Computed values

[HSE06] aluminum nitride, Ga_Al-Hf_Al pair (remark: shallow levels aren't counted): highest thermodynamically stable charge state = 1 e, lowest stable q = -1 e